When K2CuCl4 (P4/mmm, #123) is calculated with DFT-r2SCAN (remark: not the ground state; doubtful), the directionally averaged hole effective mass (harmonic mean) is 1.958 mₑ.
When InYN2 (R3m) is calculated with BLYP (remark: doubtful), the directionally averaged hole effective mass (harmonic mean) is 0.807 mₑ.
When B4PN3 (P-43m, #215) is calculated with DFT-PBEsol, the directionally averaged hole effective mass (harmonic mean) is 0.417 mₑ.
When ilmenite-type magnesium metagermanate (R-3, #148) (pressure: 2.5 GPa) is calculated with DFT-PBEsol, the directionally averaged hole effective mass (harmonic mean) is 1.960 mₑ.
We ran DFT (LDA) on MgCdZn2O4 (P4mm, #99) (remark: doubtful) and found that its directionally averaged hole effective mass (harmonic mean) is 0.675 mₑ.
When MgSnSi2O7 (C2, #5) is calculated with DFT (LDA) (remark: doubtful), the directionally averaged hole effective mass (harmonic mean) is 2.494 mₑ.
When InGa3Al2N6 (P3m1, #156) is calculated with DFT-PBEsol, the directionally averaged hole effective mass (harmonic mean) is 0.631 mₑ.
We ran DFT (LDA) on titanium orthosilicate (P-3m1, #164) and found that its directionally averaged hole effective mass (harmonic mean) is 1.082 mₑ.
When aluminium phosphate (I-4, #82) is calculated with revPBE, the directionally averaged hole effective mass (harmonic mean) is 3.981 mₑ.
We ran DFT-PBE on MgScYO4 (Aem2, #39) (remark: doubtful) and found that its directionally averaged hole effective mass (harmonic mean) is 2.544 mₑ.
When Mg2ZnO3 (C2/m, #12) is calculated with PBE+D3(BJ), the directionally averaged hole effective mass (harmonic mean) is 1.419 mₑ.
We ran DFT-r2SCAN on SnPbBr4 (P2/m, #10) and found that its directionally averaged hole effective mass (harmonic mean) is 0.985 mₑ.